Simulation summary

Q: What does ωB97X-V give for the gas-phase addition WOF4 + SiH3N(CH3)2 → W(N(CH3)2)(SiH3O)F4?
A: The Hirshfeld charge on the W in the product is 0.88 e and the Hirshfeld charge on the Si in the product is 0.42 e.